Computed values

| Compound | Space group | System | Functional | Remark | Work function Φ [eV] |
|---|---|---|---|---|---|
| Co2PtNi2 | C2/m, monoclinic | (001) slab, t_film = 12.1 Å | HSE06 | doubtful: the run may have ended in a false, metastable or unconverged electronic or spin state | 3.89 |
| La2Ni4P3 | I-4m2, tetragonal | (100) slab, t_film = 7.9 Å | PBEsol | - | 3.79 |
| Sc3AuIn2 | P4/mmm | (101) surface, 12.7 Å film | PBEsol | - | 3.71 |
| magnesium cyanamide | R-3m, rhombohedral | (10-10) slab, t_film = 6.6 Å | PBEsol | - | 4.66 |
| V2S3 | R-3c | (11-20) surface, 8.4 Å film | r²SCAN | doubtful: the cells may be in different spin or electronic states, so their differences needn't come from the stated change | 5.31 |
| UMoC2 | Pnma, orthorhombic | (001) slab, t_film = 11.0 Å | PBEsol | - | 4.80 |
| Ga3NPSb | Imm2, orthorhombic | (100) slab, t_film = 7.3 Å | PBEsol | - | 4.43 |
| Sc3Ru2NiSn3 | - | (10-10) film, about 13 Å thick (on the ordered crystal's own axes) | LDA | - | 4.17 |
| Mo2Rh2Pt5 | C2/m, monoclinic | (100) slab, t_film = 12.4 Å | r2SCAN+SOC | - | 5.03 |
| MoSTe | - | Sb substituting for Mo (8-fold site) in a sheet, 1 in 12 | PBEsol | - | 4.81 |
| ZrVSe4 | P2/m, monoclinic | sheet, 1 layer thick | TM | - | 5.58 |
| Sc2BiSe | R3m, rhombohedral | (11-20) slab, t_film = 5.8 Å | PBEsol | - | 3.87 |
| TiPdIn | P63/mmc, hexagonal | (10-10) slab, t_film = 4.0 Å | PBEsol | - | 4.59 |
| Cu2Sn3 | P63/mmc, hexagonal | (0001) slab, t_film = 18.8 Å | LDA | - | 4.47 |
| Sc2Zr2Ag | I4/mmm, tetragonal | (110) slab, t_film = 6.7 Å | v2-sregTM | - | 3.45 |
| ordered Hf0.5Ti0.5Si2 | Pmma, orthorhombic | (110) slab, t_film = 7.6 Å | PBEsol | - | 4.24 |